Simulation summary

Compound	Symmetry	Case	Theory	Volume [Å³/atom]
Al₆IrNiTi₄	Imm2	-	HSE06	14.9
CGeSi3	C2/m	at 16 GPa	PBEsol	13.9